First-principles data

## dissociation of adsorbed MoOCl3 into MoOCl2* and Cl* on Si-terminated Mo5Si3(110)
harmonic transition-state theory on rev-vdW-DF2 results
remark: this method missed its lab check on barriers; a bond is so stretched that an adsorbate may be little more than its pieces; the barrier may be too low, as DFT didn't follow the whole path
decadic logarithm of the forward rate coefficient in s⁻¹ at 200 °C: 10.7
decadic logarithm of the forward rate coefficient in s⁻¹ at 300 °C: 11.0
decadic logarithm of the forward rate coefficient in s⁻¹ at 400 °C: 11.2

## In-Ga-O in the amorphous phase (In:Ga at. ratio 2:1), O atom (bonded to 1 In and 2 Ga; 3.85 Å from the defect) at an O vacancy holding one H (charge +1; as H on metal; the missing O was bonded to 1 In and 2 Ga; nearest metals Ga at 1.8 Å, Ga at 2.0 Å, In at 2.6 Å, In at 3.3 Å and In at 3.3 Å)
r2SCAN results
remark: such values missed their lab check; a learned potential made the glass
NQCC C_Q for ¹⁷O: 5.68 MHz
asymmetry parameter η of the electric field gradient tensor: 0.52

## diamond-cubic germanium, substitutional nitrogen dopant adjacent to a substitutional carbon dopant, μ_tot(q = 0) = 1 μB, μ_tot(q = -1) = 0 μB
r2SCAN results
remark: from an extrapolated curve; such barriers missed their lab check, and real ones can be far lower
ΔEb for hole capture, q = -1 (classical, from potential energy curves along the configuration coordinate): 0.04 eV

## reaction CoCp(CO)2* → Co(cyclo[CCHCHCHCH])(CO)2* + H* on Co/Si-terminated CoSi(100) precovered with 20.5 Co per nm², slab area 1.56 × 10⁻¹⁴ cm² per cell
RPBE//rev-vdW-DF2 results
remark: may include the slab's own magnetism; it binds differently on the clean surface
change in transition-state energy from the clean surface, with both energies relative to the gas: 0.67 eV

## the gas-phase ligand exchange MoI4 + SiH2Cl2 → MoHI3 + SiHCl2I
ωB97X-D3(BJ) results
internuclear separation of the reacting Mo–I bond in the first reactant: 2.53 angstrom
Mayer bond order of the reacting Mo-I bond in the first reactant: 1.28
Hirshfeld charge of Mo in the first reactant: 0.34 e
internuclear distance of the reacting Si–H bond in the second reactant: 1.47 angstrom
Mayer bond order (MBO) of the reactive Si–H bond in the second reactant: 0.94
Si Hirshfeld charge (reactant 2): 0.35 e

## In-Zn-O in the amorphous phase (In:Zn at. ratio 1:5), O atom (neighbours Zn at 1.96 Å (which has 4 O), Zn at 2.01 Å (4 O), Zn at 2.04 Å (4 O), In at 2.17 Å (3 O); 2.91 Å from the defect) at an O vacancy (charge 0; the missing O was bonded to 2 In and 2 Zn; nearest metals In at 1.7 Å, Zn at 1.9 Å, Zn at 2.1 Å, In at 2.9 Å and Zn at 3.2 Å)
r2SCAN with a full core hole results
remark: such values missed their lab check; a learned potential made the glass; it may ionize in a larger cell
shift in the O K-edge absorption threshold with respect to the same atom without the defect: -0.17 eV
O K-edge XAS centroid shift vs. the same atom in the defect-free structure: 0.13 eV

## surface-bound AlH(CH2CHCH2) on aluminum-terminated Ni2Al3(10-11)
rev-vdW-DF2 results
minimum Al(ads)-Al(surf) bond distance: 2.65 angstrom
minimum adsorbate–surface C–Al distance: 2.04 angstrom
minimum adsorbate–surface H–Al distance: 1.74 angstrom
r(Al–C) within the adsorbate: 1.97 angstrom
longest C-C bond length in the adsorbate: 1.55 angstrom
r(Al–H) within the adsorbate: 1.84 angstrom

## amorphous indium gallium zinc oxide with an atomic ratio of In:Ga:Zn = 4:1:1, O atom (bonded to 3 In and 1 Zn at 2.09 to 2.48 Å), pristine structure from quench run 5
r2SCAN with semicore states results
remark: such values missed their lab check; a learned potential made the glass
NQCC C_Q for ¹⁷O: -3.11 MHz

## bare Mo(110) slab, C atom (in C4H12N2Ti; bonded to 3 H and N; C-N 1.44 Å) of the adsorbed product of the step Ti(NMe2)3* → Ti(NMe2)2* + NMe2* (earlier: Ti(NMe2)4 dissociates at its bond to NMe2), areal coverage of 0.89 per square nanometer
r2SCAN+rVV10 results
remark: the product may have lower forms
bond distance R(C–H): 1.10 angstrom
vertical position with respect to the top non-H surface atom prior to adsorption: 3.7 angstrom

## hafnium zirconate (HfZrO4) (#7), silicon-for-hafnium substitution adjacent to a carbon-for-oxygen substitution, polar orthorhombic phase, Hf and Zr in alternate (001) planes, charge +1, spin 1/2, on the O site with 2 Hf and 1 Zr at a mean 2.11 Å, about C1 symmetry, nucleus: Si with 3 O at 1.65 to 1.70 Å and 1 C at 1.85 Å, part of the defect, 1.85 Å from the atom with the most spin
HSE06 results
remark: the isotropic part lacks core polarization
²⁹Si a_iso: 45.3 MHz
²⁹Si anisotropic HFCC A_aniso (A∥ = A_iso + 2A_aniso): -2.98 MHz

## O at the coincidence interface of Cu(111) with two sheets of 2H-MoS2, one solute atom per 1.04 nm², with MoS2 strained -0.2% and -0.2% to fit a 19:12 surface-cell match at 6.6° rotation
r2SCAN+rVV10 results
remark: not checked against measurements; an idealized interface, with no sites tried inside the MoS2; includes a transfer of charge that parted faces wouldn't have
free-surface segregation energy from an interstitial site in bulk Cu (negative if bound), solute on the MoS2 fracture surface: -0.58 eV

## ordered inverse spinel dizinc stannate (#91), silicon-for-tin substitution, best-case growth conditions for incorporation, μ_Si = -7.09 eV and μ_Sn = -3.41 eV with the elemental standard states as zero
r2SCAN with HSE06 band edges results
remark: not checked against measurements
formation energy at the VBM for charge state 0: 1.16 eV
formation energy for EF in the middle of the band gap: 1.16 eV

## wurtzite ZnO (P63mc), Ag on Zn's site next to interstitial Li, charge +1, spin 1/2, about Cs symmetry, nucleus: O with 3 Zn at 1.95 to 1.99 Å and 1 Ag at 2.03 Å, 2.03 Å from the atom with the most spin
HSE06 results
oxygen-17 hyperfine interaction tensor eigenvalue closest to zero: 6.87 MHz
¹⁷O principal hyperfine coupling constant (middle by magnitude): 7.04 MHz
largest-magnitude principal value of the ¹⁷O hyperfine tensor: -84.0 MHz
core correction A1c to the ¹⁷O Fermi-contact hyperfine coupling: 25.9 MHz

## sapphire (aluminium oxide), zirconium-for-aluminum substitution adjacent to a carbon-for-aluminum substitution, charge -1, spin 1/2, about C1 symmetry, nucleus: Zr with 7 O at 1.91 to 2.82 Å and 1 C at 2.24 Å, part of the defect, 2.24 Å from the atom with the most spin
HSE06 results
remark: this charge is never the stable one; the isotropic part is numerically unsure by about 3 MHz; the isotropic part lacks core polarization
smallest-magnitude principal value of the ⁹¹Zr hyperfine tensor: -10.7 MHz
⁹¹Zr principal hyperfine coupling constant of intermediate magnitude: -13.0 MHz
largest-magnitude principal value of the ⁹¹Zr hyperfine tensor: -35.5 MHz

## (101) surface of α-cristobalite SiO2 with 4.9 Q³ silanols/nm², band of the bend of OH bonded to Mg and Si (mixed with the Si-O stretch of OH bonded to Mg and Si; the lower in wavenumber of 2 such; one mode per cell) at the reacting site after the step Mg-O-H* + HfCl4 → Mg-O-HfCl3* + HCl (earlier: MgCp2 binds at O-H and loses Cp as CpH, then H2O replaces the grafted group's Cp with OH, releasing CpH), computational cell 1.6 nm² in area
PBEsol results
remark: not checked against measurements; the product may have lower forms; rough, from few k-points
IR band intensity per simulation cell (sum over both field directions parallel to the surface): 150 km/mol

## Ga-Zn-O in the amorphous phase (Ga:Zn at. ratio 1:1), O atom (bonded to 3 Ga and 1 Zn at 1.90 to 2.33 Å), pristine structure from quench run 8
LAK on r2SCAN geometries results
remark: such values missed their lab check; a learned potential made the glass
NQCC C_Q for ¹⁷O: -2.78 MHz

## NiSi2 (Fm-3m), Co migration by the vacancy mechanism, on Ni's site, paired with a vacancy of Ni
optB86b-vdW on r2SCAN geometries results
remark: not checked against measurements
solute–vacancy binding enthalpy at 0 K (positive when the pair is bound): 0.00 eV

## the reaction Al(CH3CH(CH2)CH3)3(g) + Ru(EtCp)2(g) → RuAl(s) + 3 CH3C(CH2)CH3(g) + 14/3 CH3CCH(g) + 7/6 H2(g)
ωB97M-V with measured sublimation enthalpies and rev-vdW-DF2's formation energy of the solid results
remark: this method missed its lab check
ΔH(298 K) of reaction: 8.65 eV

## platinum dialuminide (PtAl2) (#225), vacancy-assisted manganese migration, replacing aluminum, with an aluminum-site vacancy as its partner
PBEsol on r2SCAN geometries results
remark: not checked against measurements
solute–vacancy binding enthalpy at 0 K (positive when the pair is bound): -0.01 eV

## amorphous In-Ga-Zn oxide (In:Ga:Zn = 5:1:3), In atom (with a share of the trapped electrons; neighbours O at 2.09, 2.17, 2.28 and 2.35 Å; nearest metal In at 2.76 Å; 1.84 Å from the defect) at an O vacancy with one H 2.4 Å away (charge -1; as H on metal; the missing O was bonded to 2 In, 1 Ga and 1 Zn; the metals nearest to the vacant site are In at 1.5 Å, In at 1.8 Å, Zn at 2.6 Å, Ga at 2.9 Å and Zn at 3.7 Å)
HSE06 ΔSCF on r2SCAN geometries results
remark: not checked against measurements; a learned potential made the glass; it may ionize in a larger cell; metals trap two of the electrons, and in HSE06 such forms are almost never as stable as charge +1; without the cell's charged background, about 0.2 eV higher per unit of positive charge
ΔEB(In 3d) with respect to the pristine-film In average: -0.52 eV

## amorphous Si3N4 with NH2 and NH surface densities of 4.3 and 4.3 nm⁻², etch step (*N)2SiF2 + HF(g) → (*N)SiF3 + *NH (HF breaking the Si-N back bond, with a neighbouring group of the surface as the proton's relay; once the site has reacted with 1 HF), fourfold-coordinated Si, initially 1.59/1.60 Å from its F neighbors and 1.72/1.73 Å from its N neighbors, 1.73 Å bond dissociates, 1.16 nm² simulation cell
r2SCAN+rVV10 results
remark: not checked against measurements; its edge-sharing tetrahedra may be unusually reactive; one patch of a glass that a learned potential made; one site of one small amorphous model; the surface is metastable, as it has a lower form
reaction energy from separated reactants to product: -1.35 eV

## GaAlAs2 (P-4m2) with Mg on 6.25% of the Al sites (6.8×10²⁰ cm⁻³), ordered alloy, periodic array of neutral dopants, at the undoped r2SCAN lattice, no spin-orbit coupling
TASK on r2SCAN geometries results
remark: not checked against measurements
height of the zone-center valley above the bottom of the conduction band in the pure host: 0.160 eV
change in Γ-valley energy upon doping, measured from the conduction band edge: -0.009 eV
energy of the electron valley a fraction 0.94 from Γ toward M, referenced to the CBM, undoped host: 0.352 eV
change in the conduction valley energy at 0.94 of the Γ→M path relative to the band edge due to doping: 0.013 eV

## vacancy of Sn beside an adatom of H in free-standing monolayer 1T-SnS2
r2SCAN+rVV10 + spin-orbit coupling results
remark: such values missed their lab check
(1+/0) donor level above the valence band: 1.35 eV
(1+/0) donor level below the conduction band: 0.60 eV
ε(+1/0) − E_vac: -5.76 eV
(0/1−) acceptor level above the valence band: 1.39 eV
(0/1−) acceptor level below the conduction band: 0.56 eV
ε(0/-1) − E_vac: -5.72 eV

## gas-phase protolysis Ru(CH2CHCH2)2(cod) + HCOOH → Ru(CH2CHCH2)(HCOO)(cod) + CH3CHCH2, cod: 1,5-cyclooctadiene
ωB97M-V//ωB97X-D3(BJ) results
Eckart-barrier tunneling enhancement factor at the highest saddle point at 100 °C: 3.1
Eckart-barrier tunneling enhancement factor at the highest saddle point at 200 °C: 2
Eckart-barrier tunneling enhancement factor at the highest saddle point at 300 °C: 1.6
Eckart-barrier tunneling enhancement factor at the highest saddle point at 400 °C: 1.4